Simulation summary

Q: What does r2SCAN on HSE06 geometries give for S_{O}–H_{i} in baddeleyite-type hafnium oxide (charge 0, spin 1/2, on the O site with 3 Hf at a mean 2.08 Å, about C1 symmetry, nucleus: O with 3 Hf at 2.08 to 2.12 Å, 4.16 Å from the atom with the most spin) (remark: this charge is never the stable one; in a test radical the isotropic part was over 25% off the all-electron value)?
A: The ¹⁷O isotropic hyperfine coupling constant is -15.9 MHz and the axial component of the ¹⁷O hyperfine tensor, (A∥ − A_iso)/2 is -4.63 MHz.

Task: estimate the DD-PBE0 on HSE06 geometries result for the Pt_{i} defect in alpha-alumina (charge -1, spin 1/2, about C1 symmetry, nucleus: O with 3 Al at 1.78 to 1.89 Å and 1 Pt at 2.24 Å, 2.24 Å from the atom with the most spin) (remark: this charge is never the stable one).
Answer: ¹⁷O isotropic hyperfine coupling constant -137 MHz, axial component of the ¹⁷O hyperfine tensor, (A∥ − A_iso)/2 -17.5 MHz, nuclear quadrupole coupling constant of ¹⁷O -1.54 MHz and spin-up minus spin-down electron count in the atom's Voronoi cell 0.108 electrons